Computed values

compound & space group & system & method & remark & E$_{form}$ [eV] \\
\hline
Mo$_2$SBr$_2$ & Cmcm & neutral interstitial O, vs. pure elements, 30 atoms/cell & LDA & doubtful: it includes the strain energy of another functional's geometry & -0.03 \\
ordered HfS$_{0.5}$Se$_{0.5}$Te & P3m1, no. 156 & neutral interstitial F, 24-atom cell, μ$_i$ = μ$_i$(pure element) & PBE+D3(BJ) & - & -2.69 \\
Ti$_4$InAlC$_2$ & P$\bar{6}$m2 & neutral In self-interstitial, vs. pure elements, 32 atoms/cell & PBEsol & doubtful: it includes the strain energy of another functional's geometry & 1.56 \\
GeSi$_2$ & I$\bar{4}$m2 & neutral vacancy on the Ge sublattice, 30-atom host supercell, Si-rich regime & PET-OMat-S (machine-learned potential) & - & 3.50 \\
Ca2GaSn & Amm2 & neutral Ga-on-Sn antisite, 28-atom cell, from the pure elements & PBEsol & - & 0.67 \\
BaSrGa4Te8 & C2 & neutral Te vacancy (site 2 of 4), 28-atom cell, from the pure elements & LDA & doubtful: it includes the strain energy of another functional's geometry & 1.97 \\
Ta$_5$As$_4$ & I4/m & neutral vacancy on the Ta sublattice (12-fold site), 27-atom host supercell, As-rich regime & PBEsol & - & 2.19 \\
InAl2As3 & P3m1 & neutral As vacancy (next to 3 Al and 1 In), 54-atom cell, from the pure elements & PBEsol & doubtful & 3.33 \\
GeSiC$_2$ & P$\bar{6}$m2 & neutral vacancy on the Ge sublattice, vs. pure elements, 36 atoms/cell & rVV10 & - & 6.98 \\
TiTaSi$_4$ & Amm2 & neutral vacancy on the Si sublattice (site 3 of 4), vs. pure elements, 30 atoms/cell & PET-OMAD-S (machine-learned potential) & - & 1.06 \\
diamond cubic Si & Fd-3m & neutral H interstitial, 32-atom cell, from the pure elements & PET-OMat-S (machine-learned potential) & - & 1.36 \\
Ge$_{11}$Si & P1 & neutral vacancy on the Ge sublattice (site 7 of 11), 24-atom host supercell, Si-rich regime & PBE & doubtful & 2.19 \\
α-SnO & P4/nmm & neutral vacancy on the O sublattice, O-rich chemical potentials, 32 atoms per supercell, biaxial ε$_∥$ = -0.75% in (001) & rVV10 & doubtful: it includes the strain energy of another functional's geometry & 4.02 \\
Ga$_6$PSb$_5$ & P1 & neutral antisite Ga on the Sb sublattice (site 5 of 5), vs. pure elements, 24 atoms/cell & PBE+D3(BJ) & doubtful: it includes the strain energy of another functional's geometry & 0.88 \\
Zn$_3$PbSn$_2$P$_6$ & P$\bar{4}$m2 & neutral P self-interstitial, vs. pure elements, 24 atoms/cell & PBE & - & 1.21 \\
HfTaNbC$_3$ & P3m1 & neutral antisite Hf on the Nb sublattice, vs. pure elements, 24 atoms/cell & WC & doubtful: it includes the strain energy of another functional's geometry & -0.81 \\
NbSi$_2$ & P3$_2$12 & neutral antisite Si on the Nb sublattice, 27-atom host supercell, Nb-rich regime & PBEsol & - & 5.21 \\
TiCu & P4/nmm & neutral Cu vacancy, under -1.5% of biaxial strain in the (001) plane, 32-atom cell, Cu-rich & revPBE & doubtful: it includes the strain energy of another functional's geometry & 0.83 \\
W$_2$S$_3$Se & P$\bar{3}$m1 & neutral vacancy on the Se sublattice, vs. pure elements, 36 atoms/cell & LDA & doubtful: it includes the strain energy of another functional's geometry & 2.92 \\
Ti$_2$TaVSi$_4$ & Pmm2 & neutral antisite Ta on the vanadium sublattice, vs. pure elements, 32 atoms/cell & PET-OMat-S (machine-learned potential) & - & 0.11 \\
PtPdSi$_2$ & P2$_1$/m & neutral antisite Pt on the Pd sublattice, vs. pure elements, 32 atoms/cell & PBE & - & -0.23 \\
Mg$_2$ZnO$_3$ & P2/m & neutral vacancy on the O sublattice (site 4 of 4), vs. pure elements, 48 atoms/cell & r2SCAN & - & 6.20 \\
ZrPCl & P3m1 & neutral Cl vacancy, under +0.8% of biaxial strain in the (0001) plane, 27-atom cell, from the pure elements & PBE+D3(BJ) & - & 3.98 \\
GeSi4C5 & Cm & neutral C vacancy (site 3 of 5), 30-atom cell, from the pure elements & PBE+D3(BJ) & doubtful: it includes the strain energy of another functional's geometry & 4.43 \\
ZrTiS4 & P-3m1 & neutral Zr interstitial, under +1% of biaxial strain in the (0001) plane, 24-atom cell, from the pure elements & LDA & doubtful: it includes the strain energy of another functional's geometry & -3.40 \\
K$_3$Cl$_2$Br & P$\bar{3}$m1 & neutral vacancy on the Br sublattice, vs. pure elements, 36 atoms/cell & vdW-DF-cx & doubtful: it includes the strain energy of another functional's geometry & 5.20 \\
GaAlP$_2$ & P$\bar{4}$m2 & neutral antisite Al on the Ga sublattice, vs. pure elements, 32 atoms/cell & PBEsol & doubtful: it includes the strain energy of another functional's geometry & -0.39 \\
RhO$_2$ & P4$_2$/mnm & neutral vacancy on the Rh sublattice, 24-atom host supercell, O-rich regime & PBE & - & 2.30 \\
PbCdTe$_2$ & R$\bar{3}$m & neutral vacancy on the Cd sublattice, vs. pure elements, 28 atoms/cell & LDA & doubtful: it includes the strain energy of another functional's geometry & 1.22 \\
Ga$_2$AlP$_2$As & Cm & neutral Al self-interstitial, vs. pure elements, 36 atoms/cell & PET-OMAD-S+D3(BJ) (machine-learned potential) & - & 2.27 \\
α-GeTe & R3m & neutral Te-on-Ge antisite, 32-atom cell, Ge-rich & PET-OMat-S (machine-learned potential) & - & 0.99 \\
Mg$_4$S$_2$SeTe & P3m1 & neutral antisite Te on the Se sublattice, vs. pure elements, 32 atoms/cell & SevenNet-l3i5 (machine-learned potential) & - & 0.97 \\